Compound & Space group & System & Theory & Remark & Result \\
\hline
In2PAs & P3m1 & - & GFN1-xTB (tight binding) & without LO-TO splitting & highest optical phonon frequency at Γ 328 cm-1 \\
La$_{2}$ScAlN$_{4}$ & R3m, No. 160 & - & PET-OMat-S (machine-learned potential) & - & mean atomic volume 14 Å³/atom \\
half-Heusler titanium cobalt antimonide & - & uniaxially strained by +2.4% along [110] & GW (G0W0 from PBE) & - & calculated minimum direct band gap 1.984 eV \\
LiIn$_{2}$ & P$\bar{3}$m1, No. 164 & - & PBE+D3(BJ) & - & ΔE$_{f}$ -0.2 eV/atom \\